Crystal  Symmetry  Method  Remark  Formation energy [eV/atom]
Hg2SeTe  P3m1  PBE+D3(BJ)  doubtful: it includes the strain energy of another functional's geometry  -0.09